According to HSE06+D3(BJ), HfTaSe4 [C2/m, monoclinic] has a DOS near E_F (about ±0.4 eV) of 0.267 states/eV per atom. At the r2SCAN level, LaTi2Pd2 [Fmmm, orthorhombic] shows a DOS near E_F (about ±0.4 eV) of 0.971 states/eV per atom and a maximum zone-centre vibrational frequency of the computational cell of 283.9 cm^-1. According to rev-vdW-DF2, Ag2ZnSiS2Te2 [Fmm2, orthorhombic] has a DOS near E_F (about ±0.4 eV) of 0.087 states/eV per atom. According to AM05, Ni9InSb2 [P-3m1, trigonal] has a DOS near E_F (about ±0.4 eV) of 0.677 states/eV per atom. At the r2SCAN level, Ti3Ru2PtFe3Al3 [Imm2, orthorhombic] shows a DOS near E_F (about ±0.4 eV) of 0.740 states/eV per atom, an isotropic shear modulus μ (Hill approximation) of 116.6 GPa, a VRH-averaged elastic modulus E of 296.0 GPa, a maximum zone-centre vibrational frequency of the computational cell of 372.9 cm^-1, an enthalpy of mixing ΔH_mix from the F-43m end members TiRuFeAl and TiPtFeAl of -30.50 meV atom⁻¹ and a Voigt-Reuss-Hill Poisson ratio ν_VRH of 0.269. According to optPBE-vdW, NiBiIn4 [P4/mmm, tetragonal] has a DOS near E_F (about ±0.4 eV) of 0.514 states/eV per atom. According to HISS, Ta3Fe3Ni3Al2Ga [Imm2, orthorhombic] has a DOS near E_F (about ±0.4 eV) of 0.157 states/eV per atom, a spin polarisation near the Fermi level of 71.23 % and a highest spin magnetic moment among all atomic sites of 1.754 Bohr magnetons. At the PBEsol level, Ti6Nb3NiPd2 [Cmmm, orthorhombic] (under +1.12% shear between [100] and [001]) shows a DOS near E_F (about ±0.4 eV) of 1.014 states/eV per atom, a strain energy of 0.384 meV atom⁻¹ and a shear stress component of 0.717 GPa. According to PBEsol, CoRh3Sn8 [P422, tetragonal] has a DOS near E_F (about ±0.4 eV) of 0.438 states/eV per atom. At the r2SCAN level, Sr4NiPtCu2P4 [Imm2, orthorhombic] (biaxial ε_∥ = +2%, (001) plane) (remark: doubtful) shows a DOS near E_F (about ±0.4 eV) of 0.294 states/eV per atom. At the r2SCAN level, Fe6Ir2RhAu3 [C2/m, monoclinic] shows a DOS near E_F (about ±0.4 eV) of 0.615 states/eV per atom, a spin polarisation near the Fermi level of -54.00 %, a maximum zone-centre vibrational frequency of the computational cell of 247.7 cm^-1, a highest spin magnetic moment among all atomic sites of 3.311 Bohr magnetons and an enthalpy of mixing ΔH_mix from the P4/mmm end members Fe2RhAu and Fe2IrAu of -4.178 meV atom⁻¹. According to r2SCAN, CuPtSn8 [C222, orthorhombic] has a DOS near E_F (about ±0.4 eV) of 0.383 states/eV per atom, a maximum zone-centre vibrational frequency of the computational cell of 151.3 cm^-1 and an enthalpy of mixing ΔH_mix from the Ccce end members PtSn4 and CuSn4 of 7.687 meV atom⁻¹. According to r2SCAN+rVV10, Cu3AgIn2 [P1, triclinic] has a DOS near E_F (about ±0.4 eV) of 0.206 states/eV per atom. At the vdW-DF-cx level, Sc2TiNbO7 [Cm, monoclinic] shows a DOS near E_F (about ±0.4 eV) of 0.350 states/eV per atom. According to PBEsol, Mo2SnPb3 [Fmm2, orthorhombic] has a DOS near E_F (about ±0.4 eV) of 0.584 states/eV per atom, an isotropic shear modulus μ (Hill approximation) of 69.16 GPa, a VRH-averaged elastic modulus E of 172.3 GPa, a maximum zone-centre vibrational frequency of the computational cell of 195.3 cm^-1, an enthalpy of mixing ΔH_mix from the I4/mcm end members MoSn2 and MoPb2 of 9.206 meV atom⁻¹ and a Voigt-Reuss-Hill Poisson ratio ν_VRH of 0.245. At the vdW-DF3-opt1 level, Ta10VMo [C2/m, monoclinic] shows a DOS near E_F (about ±0.4 eV) of 1.254 states/eV per atom. At the LDA level, Ta3NbRu4 [Imm2, orthorhombic] shows a DOS near E_F (about ±0.4 eV) of 0.886 states/eV per atom. According to HISS, Y6Cd2AlIn3 [I4mm, tetragonal] has a DOS near E_F (about ±0.4 eV) of 0.447 states/eV per atom. According to HSE06, Y2CuLiC [P4/mmm] has a DOS near E_F (about ±0.4 eV) of 0.630 states/eV per atom and a maximum zone-centre vibrational frequency of the computational cell of 600.2 cm^-1. According to PBEsol+SOC, NiRu3Cu8 [P-3m1, trigonal] (cell parameters taken from Co3NiCu8) has a DOS near E_F (about ±0.4 eV) of 0.671 states/eV per atom. According to HSE06, SrPt4O8 [R-3m, rhombohedral] (cell parameters taken from SrNi4O8) has a DOS near E_F (about ±0.4 eV) of 0.412 states/eV per atom. According to HSE06, Ag3Au [P63/mmc, hexagonal] has a DOS near E_F (about ±0.4 eV) of 0.249 states/eV per atom, a maximum zone-centre vibrational frequency of the computational cell of 155.8 cm^-1 and a ΔH_mix from the P63/mmc end members Au and Ag of -46.02 meV atom⁻¹. According to r2SCAN, ZrCu2Ni2Ga [Imm2, orthorhombic] has a DOS near E_F (about ±0.4 eV) of 0.561 states/eV per atom and a maximum zone-centre vibrational frequency of the computational cell of 366.8 cm^-1. At the PBEsol+SOC level, Ta2Al5Co [Cmmm, orthorhombic] (remark: not the ground state) shows a DOS near E_F (about ±0.4 eV) of 0.689 states/eV per atom, a highest spin magnetic moment among all atomic sites of 1.588 Bohr magnetons and a largest absolute orbital contribution to an atom's magnetic moment of 0.108 Bohr magnetons.